First-principles data

compound, system, theory, remark, result
low-density a-InGaZnO4 (ρ = 5.53 g/cm³), "O atom (bonded to 1 In, 1 Ga and 1 Zn; 2.44 Å from the defect) at an O vacancy holding one H (charge -1; as H on metal; the missing O was bonded to 1 Ga and 2 Zn; nearest metals Ga at 1.6 Å, Zn at 2.4 Å, Zn at 2.8 Å, Zn at 3.3 Å and Ga at 3.3 Å)", r2SCAN meta-GGA, "such values missed their lab check; a learned potential made the glass; metals trap two of the electrons, and in HSE06 such forms are almost never as stable as charge +1", ¹⁷O quadrupole coupling constant (C_Q) 4.34 MHz; η (EFG) 0.63
α-quartz silica, "complex of substitutional N on the O site and substitutional Ge on the Si site, charge 0, spin 1/2, about C1 symmetry, nucleus: Si with 3 O at 1.60 to 1.61 Å and 1 N at 1.71 Å, 1.71 Å from the atom with the most spin", HSE06 hybrid DFT, the isotropic part lacks core polarization, smallest-magnitude principal value of the ²⁹Si hyperfine tensor 37.1 MHz; ²⁹Si principal hyperfine coupling constant (intermediate in magnitude) 37.8 MHz; largest-magnitude principal value of the ²⁹Si hyperfine tensor 39.5 MHz
clean Si(001)-2×1, "reaction SiH3Cl(g) → SiH2Cl* + H* (dissociative adsorption) at facing atoms of two dimer rows (bare Si and bare Si), 2.36 nm² cell", r²SCAN+rVV10, not checked against measurements, pre-reaction adsorption energy (negative = energetically favorable) -0.47 eV; energy of reaction from isolated reactants to product -1.87 eV
the reaction CH3C(C)C(CC)CHCHCC* → CCCHCHCCC* + CH3CC* on Ru(0001), -, harmonic transition-state theory on RPBE//rev-vdW-DF2, -, log10 of the forward rate constant in s⁻¹ at 200 °C 4.7; log10 of the forward rate constant in s⁻¹ at 300 °C 6.2; log10 of the forward rate constant in s⁻¹ at 400 °C 7.4; log10 of the backward rate constant in site⁻¹ s⁻¹ at 300 °C and unit coverages 3.4
"fluorinated monoclinic HfO2(001), with 7.6 bridging F per nm²", "recoil ejection of O from the surface, primary knock-on atom O, 0.21 Å deeper than the outermost atom, 2 O–Hf bonds to the slab, directed along the normal toward vacuum, 1.06 nm² cell, 0 K", r2SCAN meta-GGA, -, mean length of its O-Hf bonds to the surface (before the kick) 1.94 Å; net atomic charge from Bader analysis of the O atom about to be kicked -1.17 e; pre-recoil average Bader net charge of the hafnium atoms bonded to it 2.65 e
reaction MoOCl4(g) + 3/2 N2H4(g) → Mo(s) + 3/2 N2(g) + 4 HCl(g) + H2O(g), -, r²SCAN+rVV10//rev-vdW-DF2, "this method missed its lab check, putting depositions too far uphill", ZPE-uncorrected reaction energy (electronic energies only) 0.60 eV; Gibbs free energy of reaction at 200 °C and 1 bar partial pressure of each gas -2.55 eV; Gibbs free energy of reaction at 300 °C and 1 bar partial pressure of each gas -3.10 eV; Gibbs free energy of reaction at 400 °C and 1 bar partial pressure of each gas -3.64 eV
asymmetric 48.9° grain boundary (1 -4 0)/(-10 -2 7) (Σ51) in CsCl-type ScAl, -, LAK + Landauer transport, the same calculation in r2SCAN missed its lab check on pure metals' clean boundaries; a lower structure may exist; may depend on the cell's size, RA product 4.31 fΩ m²; ⟨R⟩ for electrons impinging from the (1 -4 0) grain 61.5 %; ⟨R⟩ for electrons impinging from the (-10 -2 7) grain 62.0 %; specific Landauer conductance (per unit area) 0.1430 ×10¹⁵ S/m²